Simulation summary

- tetragonal TiMoCo3Al3 (space group P-4m2, no. 115): DFT-PBEsol enthalpy of formation -0.29 eV/atom